Computed values

[GGA-PBEsol] Sc4RuIr in #97, at 4 GPa: density of states within about 0.2 eV of the Fermi level = 0.988 states/eV per atom, shear modulus (Hill average) = 34.22 GPa, Young's modulus (Hill average) = 93.94 GPa, elastic constant C11 = 180.2 GPa, elastic constant C12 = 112.6 GPa, elastic constant C13 = 75.69 GPa
[WC] divanadium phosphide in #140: density of states within about 0.2 eV of the Fermi level = 1.001 states/eV per atom
[r²SCAN] CaNi2Sb2 in #139, on the lattice of SrNi2Sb2: density of states within about 0.2 eV of the Fermi level = 0.480 states/eV per atom
[r²SCAN+rVV10] Sr2CoGe in #160, +2% uniaxial strain along [0001], other dimensions held: density of states within about 0.2 eV of the Fermi level = 0.987 states/eV per atom, energy relative to the unstrained cell = 1.664 meV/atom, uniaxial stress, positive in tension = 0.874 GPa
[HSE] La3HgO in #221: density of states within about 0.2 eV of the Fermi level = 0.426 states/eV per atom
[r²SCAN] UNi2In in #225, +1.2% biaxial strain in the (001) plane: density of states within about 0.2 eV of the Fermi level = 1.428 states/eV per atom, mean Fermi velocity = 1.903 10⁵ m/s, energy relative to the unstrained cell = 3.691 meV/atom, mean in-plane stress, positive in tension = 2.924 GPa
[MS-PBEl] Ru3CuGa4 in R-3m, at 4 GPa: density of states within about 0.2 eV of the Fermi level = 0.248 states/eV per atom
[optPBE-vdW] RuGe in #12, -1% uniaxial strain along [001]: density of states within about 0.2 eV of the Fermi level = 0.675 states/eV per atom